Computed values

compound  space group  case  functional  remark  result
MgZrO3  I4/mcm, no. 140  -  HSE06@PBE  -  calculated bandgap 3.5 eV
TiSi3C3Sn  P3m1  -  DFT (PBEsol)  -  net magnetization 0.0 μ_B/atom
InGa2AlO6  Cm  +1% biaxial strain in the (010) plane  DFT (PBE)  doubtful  directional harmonic mean hole mass ⟨1/mh*⟩⁻¹ 4.648 m0
γ-TiCu  P4/nmm, no. 129  at 10 GPa  DFT (PBEsol)  -  calculated bandgap 0.0 eV